Computed values

DFT-r2SCAN predicts that V3S (I-42m) has a percentage lattice strain Δa/a at 1% volume dilatation of 0.37 and an axial strain εc (%) at a volume strain of 1% of 0.26.